transition-state theory on HSE06-D3(BJ)//r2SCAN+rVV10 run on (2×1) Si(100) with one hydrogen atom chemisorbed on each atom of the surface dimers, etch step (*Si)2(*SiH)Si(OCH3) + HF(g) → (*Si)2SiF(OCH3) + *SiH2 (HF breaking the Si-Si dimer bond), computational cell spanning 1.18 nm² in the surface plane (remark: r2SCAN+rVV10 missed its lab check on barriers) finished: base-10 logarithm of the reaction rate in s⁻¹ per unoccupied site, starting from the gaseous reactant at 1 Torr and 25 °C = -18.1, base-10 logarithm of the reaction rate in s⁻¹ per unoccupied site, starting from the gaseous reactant at 1 Torr and 250 °C = -9.0, base-10 logarithm of the reaction rate in s⁻¹ per unoccupied site, starting from the gaseous reactant at 1 Torr and 600 °C = -4.1, log10 of the elementary-step rate constant in s⁻¹ from the adsorbed state at T = 25 °C = -15.0, log10 of the elementary-step rate constant in s⁻¹ from the adsorbed state at T = 250 °C = -3.1, log10 of the elementary-step rate constant in s⁻¹ from the adsorbed state at T = 600 °C = 3.2
transition-state theory on RPBE//r2SCAN+rVV10 run on α-cristobalite SiO2(101) with 4.9 Si-CH3 per nm², etch step (*O)3Si(CH3) + HF(g) → (*O)3SiF + CH4(g) (HF replacing CH3), 1.63 nm² cell (remark: r2SCAN+rVV10 missed its lab check on barriers) finished: log10 of the rate per vacant site in s⁻¹ for barrier crossing from the gas phase, 1 Torr and 25 °C = -28.8, log10 of the rate per vacant site in s⁻¹ for barrier crossing from the gas phase, 1 Torr and 250 °C = -15.4, log10 of the rate per vacant site in s⁻¹ for barrier crossing from the gas phase, 1 Torr and 600 °C = -8.2, log10 k_ads→TS (s⁻¹) at 25 °C, adsorbed state as reactant = -22.0